DFT results

Formula; Case; Functional; Remark; Result
clean (100) surface of copper; "F atom (bonded to 2 Cu of the surface; one of 2 alike) of reacted F2 (split into 2 × F (on Cu)), 0.99 nm⁻² coverage"; r²SCAN on r²SCAN+rVV10 geometries; other products may be lower; "Bader atomic charge q(F) in the electronic ground state -0.70 e; atoms-in-molecules (AIM) charge on F with the core vacancy present and its charge counted -0.04 e; Bader electrons gained by the adsorbate upon core-hole creation (overestimates the charge transfer) 0.37"
pristine surface of amorphous Al₂O₃; "F atom (in F5W; bonded to W, and to Al of the surface; F-W 2.00 Å, F-surface Al 1.99 Å) of reacted WF6 (split into F5W (on Al and O) and F (on Al)), 0.90 nm⁻² coverage"; r²SCAN on r²SCAN+rVV10 geometries; "one small patch, and a learned potential made the glass; other products may be lower; less sure, as electrons probably drifted into a level that the hole pulls down"; "atoms-in-molecules (AIM) charge on F with the core vacancy present and its charge counted -0.01 e; Bader electrons gained by the adsorbate upon core-hole creation (overestimates the charge transfer) 0.19"
zinc-blende ZnS(110) with a monolayer of H₂S (one per top-layer Zn) that is one-third dissociated to SH and H; "F atom (in F5W; bonded to W; F-W 1.88 Å) of the adsorbed product of the step S-H* + WF6 → S-WF5* + HF, 0.82 nm⁻² coverage"; r²SCAN on r²SCAN+rVV10 geometries; "the surface is metastable, as it has a lower form; the product may have lower forms"; Bader atomic charge q(F) in the electronic ground state -0.60 e
hydroxylated monoclinic HfO₂ (001) facet with 7.6 μ-OH groups per nm²; F atom (bonded to Xe, and to Hf of the surface) of intact adsorbed XeF2, 0.95 nm⁻² coverage; r²SCAN on r²SCAN+rVV10 geometries; at best metastable, as a reacted form is lower; Bader atomic charge q(F) in the electronic ground state -0.66 e